According to r2SCAN ΔSCF on r2SCAN+rVV10 geometries, a surface Al atom (bonded to 3 O and H; 0.4 Å above the adsorbate-free surface's top heavy atom) beside intact adsorbed SiH3Cl on clean α-Al₂O₃(0001) slab (surface coverage 0.73 nm⁻²) (remark: its lab check passed, but had no case like this; partly dissociated, with a bond stretched by over 18%; its calibration, in a metal, may not carry over; at best metastable, as a reacted form is lower; a bond of the surface opens) has an Al 2p3/2 binding energy (referenced to the vacuum level of the adsorbate-free surface, calibrated to one measured line) of 79.07 eV.
At the r2SCAN ΔSCF on r2SCAN+rVV10 geometries level, a surface Al atom (bonded to 3 N and F; 1.8 Å below the adsorbate-free surface's top heavy atom; one of 2 alike) beside reacted HBr (split into Br (on Al) and H (on F)) on partially F-terminated AlN(0001) (three F to every four top Al atoms) (surface coverage 1.00 nm⁻²) (remark: its lab check passed, but had no case like this; the slab has an unscreened polarization field; the slab's own field lowers the top's lines by roughly 0.55 eV against the substrate's; its calibration, in a metal, may not carry over; other products may be lower) shows an Al 2p3/2 binding energy (referenced to the vacuum level of the adsorbate-free surface, calibrated to one measured line) of 81.00 eV.
At the HSE06 ΔSCF on r2SCAN+rVV10 geometries level, an Al atom (bonded to H and 2 C, and to 2 O of the surface) of intact adsorbed AlHMe2 on hydroxylated monoclinic HfO2(-111), with 2.3 terminal OH and 2.3 bridging OH per nm² (coverage 0.76 per nm²) (remark: its lab check passed, but had no case like this; its calibration, in a metal, may not carry over; a bond of the surface opens) shows an Al 2p3/2 binding energy (referenced to the vacuum level of the adsorbate-free surface, calibrated to one measured line) of 78.13 eV.
At the PBEsol ΔSCF on r2SCAN+rVV10 geometries level, a surface Al atom (bonded to 6 Al, and to N of the adsorbate; 0.6 Å above the adsorbate-free surface's top heavy atom; one of 2 alike) beside intact adsorbed Sn(NMe2)4 on adsorbate-free Al(111) (surface coverage 0.91 nm⁻²) (remark: its lab check passed, but had no case like this; partly dissociated, with a bond stretched by over 18%; at best metastable, as a reacted form is lower) shows an Al 2p3/2 core-level binding energy relative to EF (calibrated against one experimental peak) of 72.81 eV and an Al 2p3/2 chemical shift referenced to the substrate's own Al 2p3/2 line of 0.17 eV.
According to PBEsol ΔSCF on r2SCAN+rVV10 geometries, an Al atom (bonded to 3 C, and to 3 W of the surface) of intact adsorbed AlMe3 on adsorbate-free W(110) (surface coverage 0.88 nm⁻²) (remark: its lab check passed, but had no case like this; its calibration, in a metal, may not carry over; at best metastable, as a reacted form is lower) has an Al 2p3/2 core-level binding energy relative to EF (calibrated against one experimental peak) of 72.17 eV.